First-principles data

We ran RPBE//r²SCAN+rVV10 on the etch step (*O)3Si(CH3) + HCl(g) → (*O)3SiCl + CH4(g) (HCl replacing CH3) on a-SiO₂ surface at a coverage of 4.1 Si-CH₃ nm⁻² (Si site with initial Si-O bond lengths of 1.61, 1.64 and 1.66 Å and Si-C of 1.84 Å, cleavage of the 1.84 Å bond, 1.45 nm² surface cell) (remark: not checked against measurements; may include the release of crowding strain; one patch of a glass that a learned potential made; one site of one small amorphous model) and found that its ΔE (separated reactants → separated products) is -0.96 eV, its reaction energy from separated reactants to adsorbed products is -0.86 eV and its desorption energy of the gas-phase product is -0.11 eV.
When a single Rh adatom on diamond(111), with one H on each top C atom is calculated with transition-state theory on HSE06//r²SCAN+rVV10 (remark: the same calculation in r2SCAN+rVV10 missed its lab check on barriers; it has partly or wholly broken a bond of the surface; the prefactor is assumed, and may be tenfold off), the single-path hopping rate in the most favorable direction at 25 °C is 1.9e-06 s⁻¹, the single-path hopping rate in the most favorable direction at 100 °C is 0.013 s⁻¹, the single-path hopping rate in the most favorable direction at 250 °C is 310 s⁻¹ and the single-path hopping rate in the most favorable direction at 400 °C is 89000 s⁻¹.
We ran rev-vdW-DF2//r²SCAN+rVV10 on the reaction CoCp(CO)2 → Co(C5H5)(CO)* + CO (CoCp(CO)2 = dicarbonyl(cyclopentadienyl)cobalt) on native copper oxide modeled as Cu₂O(100) with 5.6 bridging OH nm⁻² (simulation cell cross-section 1.43 nm²) (remark: r2SCAN+rVV10 missed its lab check on barriers; a structure isn't fully relaxed) and found that its transition-state energy relative to the adsorbed state is 1.25 eV and its transition-state energy relative to the separated reactants is 0.60 eV.
When the gas-phase dissociative ionization e⁻ + SbCl2(OMe) → SbCl2 + OCH3⁺ (rearranged) + 2 e⁻ is calculated with PBE0-D3(BJ)//ωB97X-D3(BJ) (remark: not checked against measurements), the thermochemical reaction threshold ΔE(0 K) is 10.29 eV.
We ran DLPNO-CCSD(T)/CBS//B3LYP-D4 plus ωB97M-V/SMD solvation on the aqueous cleavage of the Si-N bond of Si(NHSiH3)2(OH)-NHSiH3 (a cluster model of silicon nitride) by OH⁻ (3 further explicit waters, etchant at 1 mol/L, associative path) (remark: this method missed its lab check) and found that its ΔG(separated reactants → reactant complex) at 25 °C is -8.9 kJ/mol, its G_rel of the 1st TS (forming Si–O bond, 25 °C, zero at separated reactants) is 52.4 kJ/mol, its ΔG of the first intermediate (adduct) vs. separated reactants at 25 °C is 21.2 kJ/mol, its TS2 free energy referenced to the free reactants (H-transfer step, T = 25 °C) is 53.4 kJ/mol, its ΔG(separated reactants → adduct Int2) at 25 °C is 54.5 kJ/mol and its Gibbs free energy of the product complex relative to the separated reactants at 25 °C is -36.0 kJ/mol.
We ran ωB97M-V/SMD//B3LYP-D4 on the second transition state in the aqueous cleavage of the Si-O bond of SiF3-OSiH3 (a cluster model of SiO2) by water (helped by NH4⁺) (3 further explicit waters, etchant at 1 mol/L, associative path; at this point: H transfer) and found that its Si(central)–O(leaving) Wiberg index is 0.70, its IAO atomic charge at the Si centre is 2.02 e and its IAO charge on the leaving O is -1.03 e.
We ran r²SCAN with HSE06 band edges on manganese at an interstitial site (Mnᵢ) in tetragonal O₂Zr (remark: a lower state may be missing; less sure for a partly filled d or f shell; an unsure finite-size correction; the carriers may be the host's own; a charge may not be stable; the host's gap may be too narrow) and found that its E(7+/6+) - E_VBM is 0.55 eV and its E_CBM - E(7+/6+) is 5.16 eV.
We ran r2SCAN on a free-standing 0.92 nm diameter [2-1-10] nanowire of NTa (space group P6̄m2, hexagonal) (wire stoichiometry Ta₉N₉, 18 atoms in the 1D unit cell) (remark: this method missed its lab check on elements' work functions; magnetic here, unlike the bulk, perhaps spuriously) and found that its workfunction ϕ is 4.51 eV.